{"compound": "RuAl (ruthenium aluminide)", "space_group": "Pm-3m, No. 221", "system": "surface step with line direction [001] on the (110) plane, (210) vicinal, 6.3 Å terraces, step height 1 layer, no reconstruction, 2nd-lowest-energy edge termination (PBEsol, midpoint μ), min. CN = 8 at Ru, Al deficit 0.5 atoms/period vs bulk + terraces", "method": "LDA on rescaled PBEsol geometries", "remark": "such dipoles came out smaller than the few measured ones", "step dipole per period along the edge (positive values lower the work function) [D]": 0.129}
{"compound": "NiSi2 (nickel disilicide)", "system": "type A step (close-packed edge, {100}-type riser) between (111) terraces, CaF₂ structure, non-reconstructed, from vicinal (112) with monolayer steps separated by 8.8 Å terraces, complete Si–Ni–Si sandwich on top, step-edge termination with the third lowest PBEsol energy midway between the Si-rich and Ni-rich limits, fewest neighbors on Ni (4), 1 fewer Si per edge repeat than bulk and terraces account for", "method": "DFT (PBEsol)", "remark": "rough, as it depends on the slab's thickness; such dipoles came out smaller than the few measured ones", "step dipole per period along the edge (positive values lower the work function) [D]": 0.059}
{"compound": "CoSi2 (cobalt disilicide)", "system": "type A step (close-packed edge, {100}-type riser) between (111) terraces, C1 (fluorite) structure, non-reconstructed stepped (335) surface, whole Si-Co-Si sandwich outermost, one-layer steps between 11.9 Å terraces, energetically most favourable edge in PBEsol halfway between the chemical potential limits, edge coordination down to 5 at Si, surplus of 1 Si per step period over crystal and terraces", "method": "RPBE on rescaled PBEsol geometries", "remark": "such dipoles came out smaller than the few measured ones", "step dipole per period along the edge (positive values lower the work function) [D]": 0.228}